Computed values

BEEF-vdW predicts that Ga₃B₅N₆Sb₂ (Pm, #6) (external pressure of 2.5 GPa) has an average DOS within approximately ±0.4 eV of the Fermi level of 0.149 states/eV per atom.

rev-vdW-DF2 gives PtSnTiTe₆ (Cm, #8) (-3.6% isotropic strain within the (010) plane) an average volume per atom of 27 Å³ per atom.

rVV10 predicts that C₂₂H₁₅I₂O₆P (P1, #1) has a wavenumber of the lowest-lying optical phonon at the Brillouin zone centre (negative if imaginary) of 28.50 1/cm.

DFT-PBEsol predicts that CoIr₂W (I4/mmm, #139) (↑↓↑↓ spin order) (remark: doubtful) has a maximum atom-resolved spin moment of 0.001 μB and a relative energy vs. the run started with all spins parallel of 43.77 meV per Co atom.

optPBE-vdW gives FeMnYSi₂ (C2, #5) (remark: doubtful: it includes the strain energy of another functional's geometry) a formation enthalpy of -0.6 eV per atom.

optB88-vdW gives Cr₂InLuO₈ (P-3m1, #164) an average volume per atom of 17 Å³ per atom.

DFT-r2SCAN gives Pb₇S₅SeTe (R3m, #160) an average volume per atom of 28 Å³ per atom.

DFT-r2SCAN gives ZnCdSSe (Pmm2, #25) (remark: doubtful: it includes the strain energy of another functional's geometry) a formation enthalpy of -0.8 eV per atom.

DFT-r2SCAN predicts that Ti2PtPdGa2 (P-6m2) has a formation enthalpy of -0.8 eV per atom.

TPSSh gives CaBaTe₂ (P4/mmm, #123) (at the lattice parameters of BaSrTe₂) a calculated energy band gap of 2.3 eV.

PBEsol+U gives MnPb₄Se₂Te₃ (I4mm, #107) (remark: not the ground state) a maximum atom-resolved spin moment of 4.606 μB.

DFT-r2SCAN predicts that Sn2Sb2O7 (C2/m) has an average DOS within approximately ±0.4 eV of the Fermi level of 0.167 states/eV per atom.

DFT (LDA) gives CdO (P3221) (on the lattice of HgO) an average DOS within approximately ±0.4 eV of the Fermi level of 0.220 states/eV per atom.

DFT-PBEsol gives CSi₄ (Imm2, #44) (+4.5% isotropic strain within the (001) plane) (remark: doubtful: the k-mesh, or the interpolation on it, may be too coarse) an average DOS within approximately ±0.2 eV of the Fermi level of 0.050 states/eV per atom.

rVV10 gives HfSHCl (R3m, #160) a formation enthalpy of -1.4 eV per atom.

optPBE-vdW gives InAgPdPt (Pmmm, #47) an average volume per atom of 17 Å³ per atom.